ordered Hf1.5Zr1.5SiO8 (F222, orthorhombic) by DFT (r2SCAN) => energy of mixing from Zr3SiO8 and Hf3SiO8 in the P-43m structure 0.818 meV/atom